DFT results

| crystal | space group | case | theory | remark | result |
|---|---|---|---|---|---|
| Ni3Sn4 | C2/m, no. 12 | at a temperature of 600 K | DFT-r2SCAN | metallic, and in good metals electrons carry most of the heat; by r2SCAN, their part is 56 W/(m K) at 300 K; the lattice part leaves out scattering by electrons, so may be too high | lattice thermal conductivity (κl) along [100] 1.9 W m-1 K-1; κph ∥ b 2.1 W m-1 K-1; lattice thermal conductivity along [001] 2.1 W m-1 K-1 |
| MgN5O2P3Sr | P21/c, no. 14 | at a temperature of 300 K | DFT-r2SCAN | - | phonon thermal conductivity 3.9 W m-1 K-1; isotope-pure lattice thermal conductivity (LTC) 4.0 W m-1 K-1; lattice thermal conductivity including grain-boundary scattering (100 nm grains) 2.8 W m-1 K-1; lattice contribution to the thermal diffusivity 1.8 mm²/s; CV 2.14 MJ/(m³ K); heat-capacity-weighted anharmonic phonon linewidth as a percentage of frequency 1.4 |
| As2Cu3O8 | P-1, no. 2 | at a temperature of 300 K | DFT-r2SCAN | - | lattice thermal conductivity (κl) along [100] 8.0 W m-1 K-1; κph ∥ b 4.2 W m-1 K-1; lattice thermal conductivity along [001] 7.5 W m-1 K-1 |
| As4Ba4Hf | P42/nmc, no. 137 | at a temperature of 600 K | r²SCAN+rVV10 | - | phonon thermal conductivity 0.70 W m-1 K-1; isotope-pure lattice thermal conductivity (LTC) 0.70 W m-1 K-1; lattice thermal conductivity including grain-boundary scattering (100 nm grains) 0.58 W m-1 K-1; lattice contribution to the thermal diffusivity 0.59 mm²/s; CV 1.18 MJ/(m³ K); heat-capacity-weighted anharmonic phonon linewidth as a percentage of frequency 5.4 |